Computed values

AmTa<sub>3</sub>O<sub>9</sub> (space group P2<sub>1</sub>/m, #11)
functional: r2SCAN
highest spin moment in any atom-centred sphere: 5.50 μB

TiVO<sub>4</sub> (space group Cm, #8)
functional: r2SCAN+U
hole effective mass along b: 1.8 m_0
hole effective mass at 10° from the a* axis: 5.8 m_0
hole effective mass at 10° from the c axis: 40 m_0

Ba<sub>4</sub>CaNb<sub>3</sub>O<sub>12</sub> (space group Im-3m, #229)
functional: HSE06
calculated band gap: 0.0 eV

FeNiPt<sub>3</sub> (space group C2/c, #15)
functional: r2SCAN
Fe 3d projected DOS at the Fermi level (states/eV per Fe atom): 0.62
Ni 3d projected DOS at the Fermi level (states/eV per Ni atom): 1.29
Pt 5d projected DOS at the Fermi level (states/eV per Pt atom): 0.53

Fr<sub>4</sub>HfSe<sub>4</sub> (space group I-42m, #121)
functional: r2SCAN+rVV10
ΔE<sub>f</sub>: -1.5 eV atom⁻¹

Cu<sub>2</sub>Cr<sub>3</sub>NbS<sub>8</sub> (space group C2, #5)
functional: r2SCAN
electric field gradient (EFG) V<sub>zz</sub> at copper nuclei: -2.53 ×10²¹ V/m²
asymmetry parameter η of the Cu EFG tensor: 0.68
magnitude of e²qQ/h at the Cu site: 13.4 MHz
highest Cu NQR frequency: 7.21 MHz
electric field gradient (EFG) V<sub>zz</sub> at niobium nuclei: 1.10 ×10²¹ V/m²
asymmetry parameter η of the Nb EFG tensor: 0.54

YCu2Al (space group Fm-3m)
functional: r2SCAN
Cu–Al nearest-neighbor distance: 2.78 Å
Y–Cu nearest-neighbor distance: 2.78 Å

Mg2Ru2SnGe (space group P4mm)
functional: r2SCAN
electric field gradient (EFG) V<sub>zz</sub> at germanium nuclei: 1.79 ×10²¹ V/m²
asymmetry parameter η of the Ge EFG tensor: 0.00
magnitude of e²qQ/h at the Ge site: 8.50 MHz
highest Ge NQR frequency: 1.42 MHz

MgNi<sub>2</sub>O<sub>4</sub> (space group Pbcm, #57)
functional: r2SCAN+U
electric field gradient (EFG) V<sub>zz</sub> at magnesium nuclei: 2.00 ×10²¹ V/m²
asymmetry parameter η of the Mg EFG tensor: 0.44
magnitude of e²qQ/h at the Mg site: 9.61 MHz
highest Mg NQR frequency: 2.78 MHz
electric field gradient (EFG) V<sub>zz</sub> at nickel nuclei: -1.79 ×10²¹ V/m²
asymmetry parameter η of the Ni EFG tensor: 0.52

V<sub>5</sub>P<sub>6</sub>O<sub>24</sub>Te (space group P1, #1)
functional: r2SCAN+U
average volume per atom: 12 Å3/atom

Ru5Rh4 (space group I4/mmm)
functional: r2SCAN
Ru 4d projected DOS at the Fermi level (states/eV per Ru atom): 0.85
Rh 4d projected DOS at the Fermi level (states/eV per Rh atom): 0.76

Ge(SO<sub>4</sub>)<sub>2</sub> (space group C2/m, #12)
functional: r2SCAN+rVV10
elastic tensor component C<sub>11</sub>: 20.5 GPa
elastic tensor component C<sub>12</sub>: 15.3 GPa
elastic tensor component C<sub>13</sub>: 7.1 GPa
elastic tensor component C<sub>22</sub>: 19.6 GPa
elastic tensor component C<sub>23</sub>: 14.4 GPa
elastic tensor component C<sub>33</sub>: 201 GPa

Rb<sub>2</sub>K<sub>2</sub>HgAs<sub>2</sub> (space group R-3m, #166)
functional: r2SCAN+rVV10
ΔE<sub>f</sub>: -0.5 eV atom⁻¹

In<sub>2</sub>Sn<sub>2</sub>S<sub>5</sub> (space group C2/m, #12)
functional: r2SCAN+rVV10
energy separation between the two highest valence bands: 1.59 eV

RbMnSnBr5 (space group C2/c)
functional: HSE06
calculated band gap: 3.2 eV

CsCu<sub>3</sub>Zn<sub>2</sub>V<sub>2</sub>O<sub>10</sub>Cl (space group C2, #5)
functional: r2SCAN
net magnetization: 0.0 μB/atom

CrMnIrGa (space group F-43m)
functional: r2SCAN
spontaneous magnetization: 0.22 T
P(E<sub>F</sub>): 87 %

Cs<sub>2</sub>AmS<sub>3</sub> (space group C2/m, #12)
functional: r2SCAN+rVV10
magnitude of the spin contribution to the americium magnetic moment in the presence of SOC: 5.30 μB
magnitude of the spin contribution to the sulfur magnetic moment in the presence of SOC: 0.21 μB

CrSiF<sub>6</sub> (space group P-1, #2)
functional: r2SCAN+U
mean Cr Bader volume: 10.6 Å³
mean Si Bader volume: 2.3 Å³
mean F Bader volume: 13.5 Å³

Cs3InO3 (space group C2/m)
functional: r2SCAN+rVV10 shifted to the HSE06 gap
optical absorption edge at 1 μm⁻¹ (direct transitions only): 3.94 eV
calculated offset of the absorption onset above the band gap: 0.26 eV
optical absorption edge at 10 μm⁻¹ (direct transitions only): 4.40 eV
coefficient of direct absorption for 589 nm light: 0.00 per μm
photovoltaic efficiency limit of a 0.5 μm film from direct optical transitions: 0.1 %

Y<sub>2</sub>TiAu<sub>3</sub>Al<sub>4</sub> (space group P-4m2, #115)
functional: r2SCAN
3p orbital population per Al atom (occupied states): 2.5
barycentre of the filled part of the Al 3p band referenced to the Fermi energy: -2.95 eV

K<sub>3</sub>Ni(CO<sub>3</sub>)(PO<sub>4</sub>) (space group Pmmn, #59)
functional: HSE06
calculated band gap: 5.6 eV

K3Au2 (space group Immm)
functional: r2SCAN
free-carrier plasma frequency: 2.71 eV
r.m.s. Fermi speed: 5.35 ×10⁵ m/s
ρ·λ: 36.4 ×10⁻¹⁶ Ω m²
smallest principal plasma frequency: 2.32 eV
ħω_p (max): 3.13 eV
resistivity–mean free path product along the best axis: 26.8 ×10⁻¹⁶ Ω m²

Zr<sub>5</sub>Mn<sub>4</sub>Al (space group Pmmm, #47)
functional: r2SCAN
highest spin moment in any atom-centred sphere: 3.71 μB

ZrIBr (space group P21/m)
functional: r2SCAN+rVV10
electron effective mass along the b axis: 0.37 m_0
effective electron mass at 19° to the [10−1] direction: 1.2 m_0
effective electron mass at 15° to the [101] direction: 4.9 m_0

CaScCr<sub>2</sub>O<sub>8</sub> (space group I-4m2, #119)
functional: r2SCAN+U
average volume per atom: 12 Å3/atom

NbNiCuZn (space group F-43m, #216)
functional: r2SCAN
absorption cross section per unit volume of a small sphere in water from 400 to 700 nm: 12 μm²/μm³
absorption cross section per unit volume of a small sphere in water from 700 to 1350 nm: 4.7 μm²/μm³

Mg3AgGa12 (space group P4/mmm)
functional: r2SCAN
hyperbolic bandwidth: 0.00 eV
mean imaginary part of the interband dielectric function from 800 to 2500 nm: 101

Ca5MgAu6 (space group Immm)
functional: r2SCAN
reflectivity for light of wavelength 450 nm: 52 %
reflectivity for light of wavelength 550 nm: 56 %
reflectivity for light of wavelength 633 nm: 65 %
reflectivity for light of wavelength 650 nm: 67 %

Nb<sub>5</sub>GaSn<sub>2</sub> (space group I4/mcm, #140)
functional: r2SCAN
modulus of rigidity: 84.4 GPa
elastic modulus: 217 GPa
Poisson's ratio: 0.29
ρ: 8.73 g cm⁻³
modulus of hydrostatic compression: 168 GPa
A^U: 0.21

C<sub>10</sub>H<sub>12</sub>Cl<sub>2</sub>CuO<sub>6</sub> (space group C2/c, #15)
functional: r2SCAN+rVV10
mean-field transition temperature T<sub>MF</sub>: 19 K
asymptotic Curie temperature: -19 K
magnon bandwidth W: 9.9 meV
maximum spin-wave velocity: 11 km s⁻¹

Ce<sub>3</sub>Be<sub>2</sub>Si<sub>4</sub> (space group C2/m, #12)
functional: r2SCAN
average volume per atom: 19 Å3/atom